We ran DFT-r2SCAN on a P-for-Se substitution (PSe) in ordered Mg₀.₇₅Cd₀.₂₅Se [P-43m] (1 in 16) and found that its unit-cell parameter a is 5.986 Å, its mean distance between the dopant and its 4 nearest neighbours is 2.515 Å and its relative change in volume per atom is -0.295 %.

When Ni₆BSi₂ [P31m] is calculated with DFT-r2SCAN, the density of states N(E) averaged over approximately E_F ± 0.4 eV is 0.460 states/eV per atom.

When Ti₃RhPt₂ [P4/mmm] is calculated with DFT-PBEsol, the compression modulus is 215 GPa.

When SrMo₆PS₇ [P1] (close pair) is calculated with DFT-HSE06 (remark: doubtful: the cells may differ in a second way, such as a distortion that only some of them made, so their differences needn't come from the stated change), the density of states N(E) averaged over approximately E_F ± 0.4 eV is 0.187 states/eV per atom.